rhombohedral Al2 N7 Sc5 in R-3m / GGA-PBE / ΔEf -1.65 eV per atom
tetragonal As2 Ca1 Pd2 in I4/mmm / GGA-PBEsol / ΔEf -0.76 eV per atom
monoclinic Hf1 N4 Nb2 V1 in P2/m / SevenNet-0 (machine-learned potential) / ΔEf -1.14 eV per atom
ThP2 in P4/nmm / BLYP / ΔEf -1.05 eV per atom